First-principles data

Within r²SCAN with semicore states, an O atom (bonded to 1 In and 3 Zn at 1.95 to 2.13 Å) in amorphous oxide of In and Zn in the atomic ratio 1:1 (defect-free, melt-quenched sample 4) (remark: such values missed their lab check; a learned potential made the glass; the sign means little, as η is near 1) is found to have an electric quadrupole coupling constant C_Q of the O-17 nucleus of -2.74 MHz.

Within CCSD(T)//ωB97X-D3(BJ), the gas-phase reaction SiCl(CH3)3 + Si(NH2)4 → Si(CH3)3(NHSi(NH2)3) + HCl (second reactant: a molecular model of an amino group; surface modeled: silicon nitride) (remark: not checked against measurements) is found to have a Δ$_r$H(298 K) of 38.0 kJ/mol.

Within vdW-DF2, Sn(NMe2)4 adsorbed on bare Ir(111) (molecular adsorption, coverage 0.98 nm⁻²) (remark: the same calculation in r2SCAN+rVV10 missed its lab check; partly dissociated, with a bond stretched by over 18%; at best metastable, as a reacted form is lower in r2SCAN+rVV10) is found to have an E$_{ads}$ (negative for stable adsorption) of -2.81 eV.

Within PBE0-D3(BJ)//ωB97X-D3(BJ), the dissociation of gaseous BaF into Ba and F atoms (remark: not checked against measurements) is found to have a ΔE$_{diss}$(0 K) of 6.00 eV.

Within scalar-relativistic r²SCAN, a single gas-phase pair of neutral B and Cr atoms (lowest-lying state found, measured from the free-atom dissociation limit) (remark: not checked against measurements) is found to have a potential energy of interaction with the atoms 1.4 Å apart of 1.121 eV, a potential energy of interaction with the atoms 1.5 Å apart of 0.098 eV and a potential energy of interaction with the atoms 1.6 Å apart of -0.530 eV.

Al(CH$_3$)$_3$/RuAl(100) (Al-terminated, Al precoverage 14.9 nm⁻²) (1.07 nm² of surface per periodic cell) was studied in r²SCAN+rVV10//rev-vdW-DF2 (remark: the same calculation in rev-vdW-DF2 missed its lab check on clean surfaces; an adsorbed state may be short-lived; the layer is metastable; it binds differently on the clean surface), where its weakening of adsorption relative to the clean surface (positive if weaker) equals 1.08 eV.

Within r²SCAN+rVV10, fluorine atom bound to the bare copper(100) surface (surface concentration 0.99E14 cm-2) is found to have a shortest F-Cu bond length between adsorbate and surface of 1.94 Å.

Within B3LYP-D4/C-PCM with no outer waters, aqueous [Pt(OH)6]²⁻ (octahedral, singlet) is found to have a d(Pt–OH) of 2.026 Å.

C2 adsorbed on Si-terminated t-MoSi$_2$(112) was studied in rev-vdW-DF2, where its adsorbate net charge from Bader charge analysis equals -2.35 e, its ΔΦ$_{ads}$ at an area of 1.24 nm² per adsorbate equals 0.05 eV and its highest unscaled harmonic adsorbate frequency ω$_{max}$ equals 1274 cm⁻¹.

The reaction Si2H6(g) → Si2H5* + H* (dissociative adsorption; Si2H5 goes to the Ge atom and H to the Si atom) at neighbouring atoms of two dimers in one row (bare Si and bare Ge) on clean Si(001)-2×1 (2.36 nm² cell) was studied in transition-state theory on rev-vdW-DF2//r²SCAN+rVV10 (remark: r2SCAN+rVV10 missed its lab check on barriers; a state with two lone dangling bonds may have a lower, spin-polarized form), where its log10(k/s⁻¹) from the adsorbed state at 800 °C equals 10.4 and its log10(k/s⁻¹) from the adsorbed state at 1000 °C equals 10.7.

Within transition-state theory on HSE06-D3(BJ)//r²SCAN+rVV10, butanethiol adsorbed on non-crystalline InGaZnO$_4$ with 6.9 surface OH groups per square nanometer (cell footprint 1.16 nm²) (remark: not checked against measurements; one patch of a glass that a learned potential made; the slab has a lower form) is found to have an Arrhenius activation energy of molecular desorption at 250 °C of 0.87 eV, a log10 of the rate coefficient for molecular desorption in s⁻¹ at 150 °C of 7.6, a log10 of the rate coefficient for molecular desorption in s⁻¹ at 250 °C of 9.6, a log10 of the rate coefficient for molecular desorption in s⁻¹ at 350 °C of 11.0 and a log10 of the rate coefficient for molecular desorption in s⁻¹ at 450 °C of 11.9.

Within rev-vdW-DF2, Sn_5 cluster on monolayer WSe$_2$ (most stable structure located, not reacted with the substrate) (remark: the same calculation in r2SCAN+rVV10 missed its lab check; the program warned about an electronic state) is found to have an average binding energy per atom of the supported cluster, free-atom reference (positive = bound) of 2.63 eV.

Within r²SCAN molecular dynamics, one impact of a neutral 15 eV Ar atom on restructured a-Si$_3$N$_4$ with NH$_2$ and NH (normal impact, in-plane distance from the aim point 1.12 Å for N (depth 4.2 Å) and 0.41 Å for Si (depth 5.2 Å), sample at 0 K, depths referenced to the topmost host atom, negative outward) (remark: the total energy wasn't well conserved; one trajectory, not a mean; a learned potential made the glass) is found to have an E$_{kin}$,slab(t = 47.8 fs) of 0.98 eV, an E$_{kin}$,slab(t = 50.8 fs) of 1.83 eV, an E$_{kin}$,slab(t = 95.8 fs) of 4.31 eV, an E$_{kin}$,slab(t = 157.3 fs) of 4.32 eV, an E$_{kin}$,slab(t = 194.8 fs) of 3.77 eV and an E$_{kin}$,slab(t = 245.8 fs) of 3.71 eV.

Sn(NMe2)4 adsorbed on hydroxylated monoclinic HfO2(-111), with 2.3 terminal OH, 2.3 bridging OH and 2.3 H2O per nm² (molecular adsorption, coverage 0.76 nm⁻²) was studied in r²SCAN+rVV10 (remark: at best metastable, as a reacted form is lower in r2SCAN+rVV10; a bond of the surface opens), where its E$_{def}$,surf equals 1.19 eV, its adsorbate contribution to the deformation energy equals 1.61 eV, its interaction energy (E$_{int}$) of the distorted fragments, adsorbate and surface equals -4.40 eV and its nonlocal dispersion contribution to the adsorption energy equals -1.21 eV.

Within transition-state theory on rev-vdW-DF2//r²SCAN+rVV10, the reaction HfCp2Me2 → Hf(C5H5)2Me* + Me* (HfCp2Me2 = bis(cyclopentadienyl)dimethylhafnium) at a full inhibitor layer of butylphosphonic acid (bound by BuPO3H2 → PC4H10O3* + ½ H2; 5.4 per nm²), less one molecule per cell, on clean W(110) surface (surface cell area 1.48 nm², p = 10 Pa) (remark: not checked against measurements; from a constrained structure, not a true saddle; its electronic state is in doubt; the final products' energy is unknown; the inhibitors move aside, over an unknown barrier; the reference layer relaxed to a lower form; with estimated vibrations) is found to have a log10 of the net rate per site in s⁻¹ at 150 °C, ignoring competing reactions of -70.4, a log10 of the net rate per site in s⁻¹ at 250 °C, ignoring competing reactions of -57.7 and a log10 of the net rate per site in s⁻¹ at 350 °C, ignoring competing reactions of -49.1.

Within HSE06 (partly with r²SCAN force constants) + T-matrix and Boltzmann transport, an indium atom occupying a zirconium lattice site (In$_{\mathrm{Zr}}$) in monoclinic zirconia (space group P2$_1$/c) (1E20 defects/cc, defect charge -1, free-carrier scattering off) (remark: the same calculation in r2SCAN missed its lab check on dopants that give free carriers; the defect's scattering is probably a little low; the host's anharmonic force constants fit less well than usual) is found to have an average phonon-defect scattering rate at 1.5 THz due to force-constant changes only of 0.72 ns⁻¹, an average phonon-defect scattering rate at 2 THz due to force-constant changes only of 2.3 ns⁻¹, an average phonon-defect scattering rate at 3 THz due to force-constant changes only of 15 ns⁻¹, an average phonon-defect scattering rate at 4 THz due to force-constant changes only of 34 ns⁻¹, an average phonon-defect scattering rate at 6 THz due to force-constant changes only of 34 ns⁻¹ and an average phonon-defect scattering rate at 8 THz due to force-constant changes only of 52 ns⁻¹.

AlCl3 adsorbed on the clean Cu2O(111) surface (coverage 0.81 per nm², intact) was studied in r²SCAN+rVV10 (remark: distant slab atoms move, so it may depend on the cell's size; the surface is metastable, as it has a lower form), where its shortest Cl-Cu bond length between adsorbate and surface equals 2.21 Å, its shortest Al-O bond length between adsorbate and surface equals 1.75 Å and its largest adsorption-induced change in Al-Cl bond length equals 0.160 Å.

(Ca, Ta) co-doped layered hexagonal GaN with 25% Ca and 12.5% Ta on the cation sites, layers held flat (fully relaxed, single Ga$_{30}$Ca$_{12}$Ta$_6$N$_{48}$ SQS) was studied in DFT-LDA (remark: not checked against measurements), where its total energy difference with respect to the wurtzite phase equals 187.0 meV per formula unit.

A magnesium atom occupying a germanium lattice site (Mg$_{\mathrm{Ge}}$) in tetragonal ordered Ge$_{0.25}$Si$_{0.75}$ (space group P$\bar{4}$m2) (chemically ordered alloy) was studied in HSE06 hybrid DFT (remark: may be too deep; a charge may not be stable; this method missed its lab check), where its (2-/-) double acceptor level above the valence band equals 0.67 eV and its (2-/-) double acceptor level below the conduction band equals 0.25 eV.

a perovskite-type SrTiO$_3$/LaScO$_3$ superlattice with (111) interfaces (alternating layers 2 and 2 cation planes thick, no external stress, P1 structure, pseudocubic setting with a ≤ b ≤ c) was studied in r²SCAN+rVV10 (remark: this method missed its lab check; the cell is polar, so this may be a frozen ferroelectric's response; omits the quantum motion that keeps real SrTiO3 non-polar), where its soft-mode wavenumber along a equals 152 cm⁻¹, its polar soft-mode frequency ω$_{SM}$ along b equals 153 cm⁻¹, its soft-mode frequency (E ∥ c) equals 222 cm⁻¹, its relative contribution of the soft mode to the lattice dielectric constant along a equals 0.11, its fractional soft-mode contribution to ε$_{ion}$ along b equals 0.08 and its ratio of the soft-mode dielectric strength to the ionic permittivity along c equals 0.14.

Within r²SCAN+rVV10, AlH3(NMe3) adsorbed on bare Mo(110) (molecular adsorption, coverage 0.89 nm⁻²) (remark: this method missed its lab check; at best metastable, as a reacted form is lower in r2SCAN+rVV10) is found to have an E$_{ads}$ (negative for stable adsorption) of -3.95 eV.

Within scalar-relativistic LDA, a single gas-phase pair of neutral Ru and Pb atoms (lowest-energy spin-unrestricted solution found) (remark: unlike r2SCAN's) is found to have a net number of unpaired spins at a separation of 0.5 Å of 2, a net number of unpaired spins at a separation of 1 Å of 0.00 and a net number of unpaired spins at a separation of 1.2 Å of 0.00.

Within ωB97M-V//r²SCAN+rVV10 with a CCSD(T) cluster correction, the etch step (*O)2SiF2 + HF(g) + H2O(g) → (*O)SiF3 + *OH + H2O(g) (HF breaking the Si-O back bond, with H2O as the proton's relay; once the site has reacted with 1 HF) on α-cristobalite SiO2(101) with 4.9 F per nm² (1.63 nm² cell) (remark: not checked against measurements; a better way to the gas may need less) is found to have an energy of the desorbed gaseous product relative to its adsorbed state of 0.45 eV.

V_O close to the interface in SiO$_2$/Si(001) model 2 (0.3 Å into the amorphous SiO2 from interface 1, total charge +1, reaction: among the atoms of Si-H-Si, a step that breaks Si-H and forms Si-Si and O-H) was studied in HSE06 hybrid DFT (remark: one path at one site in one model; a more direct path may be much lower; not checked against measurements), where its E$_a$,fwd equals 2.56 eV and its barrier height for the reverse reaction equals 1.67 eV.

the gas-phase oxidative addition Ir(acac)(CO)2 + SiH2Cl2 → IrH(SiHCl2)(acac)(CO)2 (acac: acetylacetonate) was studied in transition-state theory with Eckart tunneling on PW6B95-D3(BJ)//ωB97X-D3(BJ) (remark: the same calculation in ωB97M-V missed its lab check on rates; may be far slower at low pressure), where its log₁₀ of the rate coefficient in cm³ molecule⁻¹ s⁻¹ at 100 °C in the high-pressure limit equals -22.6, its log₁₀ of the rate coefficient in cm³ molecule⁻¹ s⁻¹ at 200 °C in the high-pressure limit equals -21.1, its log₁₀ of the rate coefficient in cm³ molecule⁻¹ s⁻¹ at 300 °C in the high-pressure limit equals -20.0 and its log₁₀ of the rate coefficient in cm³ molecule⁻¹ s⁻¹ at 400 °C in the high-pressure limit equals -19.3.

Within PBE0-D3(BJ)/SMD//B3LYP-D4 with no outer waters, the reaction [Bi(H$_2$O)$_8$]³⁺ + H$_2$PO$_4$⁻ ⇌ [Bi(H$_2$PO$_4$)(H$_2$O)$_7$]²⁺ + H$_2$O in aqueous solution (ligand, in any protonation state: phosphate) (remark: the same calculation in ωB97M-V/SMD missed its lab check; the method's mean absolute error on like measurements is 8.8 log units) is found to have a log10 K$_{assoc}$ at T = 25 °C of 7.4.

NH decomposition (NH* → H* + N*) over Ru(0001) already covered by 5.9 NH per nm² (1.02 nm² of surface per periodic cell) was studied in r²SCAN+rVV10//rev-vdW-DF2 (remark: not checked against measurements), where its ΔE$_{rxn}$ (species adsorbed separately) equals -0.12 eV.

Within r²SCAN ΔSCF, a Zn atom (neighbours O at 1.89, 1.94, 2.03 and 2.12 Å; nearest metal Zn at 2.99 Å) in In-Ga-Zn oxide (amorphous, 4:2:3 metal atomic ratio) (defect-free, melt-quenched sample 3) (remark: not checked against measurements; a learned potential made the glass) is found to have an E$_B$(Zn 2p) − ⟨E$_B$(Zn 2p, defect-free film)⟩ of -0.09 eV.

Within r2SCAN meta-GGA, a freestanding 0.35 nm thick membrane with (001) surface orientation, made of orthorhombic dinickel silicide (space group Pnma) (6-atomic-layer slab, Ni-terminated on both sides, unrelaxed spacing of 0.64 Å to the subsurface Si layer) (remark: not checked against measurements) is found to have an E − E$_{bulk}$ per atom at 0 K of 0.839 eV per atom and an excess energy per unit nominal surface area at 0 K of 2.21 J m-2.

Within a collision-limit estimate on CCSD(T)//PBE0-D3(BJ), the gas-phase reaction NbO(OEt)3 → NbO(OEt)2 + OEt (remark: not checked against measurements) is found to have an upper bound on log10(k∞/s⁻¹) at 200 °C of -30.2, an upper bound on log10(k∞/s⁻¹) at 300 °C of -21.4 and an upper bound on log10(k∞/s⁻¹) at 400 °C of -15.3.

Within PBEsol on HSE06 geometries, rhodium at an interstitial site (Rh$_{\mathrm{i}}$) in diamond cubic silicon (charge 0, spin 1/2, about C2v symmetry, nucleus: Si with 4 Si at 2.34 to 2.36 Å, 4.84 Å from the atom with the most spin, mean of 2 alike) (remark: not a gapped ground state in this method; sensitive to the k-mesh) is found to have a net unpaired spin inside the atomic Voronoi polyhedron of 0.002 electrons.

the gas-phase dissociative ionization e⁻ + BH3(PMe3) → BH3 + PMe3⁺ + 2 e⁻ was studied in ωB97M-V//ωB97X-D3(BJ) (remark: not checked against measurements), where its thermodynamic threshold energy at 0 K equals 9.42 eV.